Simulation summary

Within r2SCAN+rVV10, hexagonal MoTe2(0001) with an orthorhombic Cu3AsS4(010) overlayer is found to have a work of separation of 0.360 J/m², a shortest distance across of 2.92 Å and an interface dipole of 0.509 eV.
W(111) [Im-3m] with a hexagonal NbN(10-11) overlayer was studied in r2SCAN+rVV10, where its work of separation equals 5.11 J/m², its shortest distance across equals 2.04 Å and its contact potential equals -0.709 eV.
monoclinic TiO(001) with a hexagonal Mg(10-11) overlayer, fit 4 was studied in r2SCAN+rVV10, where its work of separation equals 1.60 J/m², its shortest distance across equals 1.95 Å and its contact potential equals -0.134 eV.
Within r2SCAN+rVV10, cubic PbS(100) with a cubic BaNbO3(100) overlayer (remark: this method failed a lab check: work of separation) is found to have a work of separation of 1.50 J/m².
monoclinic HgCdO2(100) with a hexagonal TaSi2(10-10) overlayer was studied in r2SCAN+rVV10 (remark: this method failed a lab check: work of separation), where its work of separation equals 3.25 J/m².
cubic ZnTe(110) with a tetragonal TiAl3(101) overlayer, fit 2 was studied in r2SCAN+rVV10 (remark: this method failed a lab check: work of separation), where its work of separation equals 1.52 J/m².
cubic RuAl(111) with a cubic Al(111) overlayer was studied in r2SCAN+rVV10, where its work of separation equals 5.21 J/m², its shortest distance across equals 2.39 Å and its contact potential equals -0.407 eV.
Within r2SCAN+rVV10, Pm-3m CuAu3(110) on Fdd2 Ba3P4(010) (remark: this method failed a lab check: work of separation) is found to have a work of separation of 1.58 J/m².
orthorhombic Ta3N5(110) with an orthorhombic InPO4(011) overlayer was studied in r2SCAN+rVV10, where its work of separation equals 1.49 J/m², its shortest distance across equals 2.02 Å and its interface dipole equals 1.21 eV.
Within r2SCAN+rVV10, cubic YH2(111) with a rhombohedral Y2C(0001) overlayer is found to have a work of separation of 1.67 J/m², a shortest distance across of 2.30 Å and a contact potential of 1.05 eV.
cubic Pb(111) with a hexagonal Zr(10-11) overlayer was studied in r2SCAN+rVV10, where its work of separation equals 2.30 J/m², its shortest distance across equals 3.08 Å and its contact potential equals 0.311 eV.
Within r2SCAN+rVV10, cubic GaN(110) with a cubic ScPdSb(110) overlayer is found to have a work of separation of 1.70 J/m², a shortest distance across of 2.07 Å and an interface dipole of -0.465 eV.
trigonal La2O3(01-11) with a hexagonal InN(10-10) overlayer, fit 3 was studied in r2SCAN+rVV10, where its work of separation equals 1.33 J/m², its shortest distance across equals 2.08 Å and its interface dipole equals 0.979 eV.
hexagonal Nb4AlC3(0001) with a cubic Li(111) overlayer was studied in r2SCAN+rVV10, where its work of separation equals 2.17 J/m², its shortest distance across equals 2.67 Å and its contact potential equals -1.38 eV.
rhombohedral Al2O3(0001) with a monoclinic As2S3(010) overlayer was studied in r2SCAN+rVV10, where its work of separation equals 0.498 J/m², its shortest distance across equals 2.45 Å and its interface dipole equals -1.06 eV.
Within r2SCAN+rVV10, P-421m BaSe3(001) on Ia-3 Lu2O3(100) is found to have a work of separation of 0.978 J/m², a shortest distance across of 1.82 Å and an interface dipole of 0.654 eV.